Simulation summary

| crystal | space group | case | observed | functional | calculated E_g (direct) [eV] |
|---|---|---|---|---|---|
| GeSi3O8 | #47 | - | - | HSE06 | 6.012 |
| NaYZr2O6 | #38 | starting from the monoclinic Cm structure | - | HSE06@PBE | 5.390 |
| Ga6P4SbAs | Pm | - | - | revPBE | 0.611 |
| rubidium aluminate (RbAlO2) | #227 | (001) in-plane biaxial strain of +0.8% | - | PW91 | 3.475 |
| Ga8Te2Se3S3 | #156 | - | - | HSEsol | 1.239 |
| SiGe | #51 | -3% equibiaxial strain in (100), other strain components zero | - | rSCAN | 0.328 |
| KF | Fm-3m | - | band gap = 10.7 eV (rocksalt) | HSE06@PBE | 8.424 |
| Li2ZrN2 | P-3m1 | - | - | HSE06 | 3.511 |
| germanium(IV) nitride (Ge3N4) | #159 | (0001) in-plane biaxial strain of -1.6% | - | r2SCAN | 3.157 |
| Li8S3O | Pm-3m | +2.25% biaxial strain in the (001) plane | - | GW (G0W0 from PBEsol) | 4.597 |
| GeSSe | - | 2D form, constrained to the SnSSe lattice | - | HSE06 | 1.351 |
| titania (TiO2) | #137 | constrained to the HfO2 lattice | unstrained TiO2 (anatase, I41/amd): smallest direct gap = 3.5 eV | HSE06 | 3.602 |